stibnite S3Sb2, Pt_Sb, on the 4c site with 5 S neighbours at a mean 2.70 Å by DD-RSH-CAM (remark: this charge state isn't settled) -> nearest-neighbour Pt–S distance, charge state +2 2.34 Å, magnitude of the Pt displacement from its lattice site for defect charge +2 0.42 Å, nearest-neighbour Pt–S distance, charge state +1 2.32 Å, magnitude of the Pt displacement from its lattice site for defect charge +1 0.40 Å, nearest-neighbour Pt–S distance, charge state 0 2.37 Å, magnitude of the Pt displacement from its lattice site for defect charge 0 0.36 Å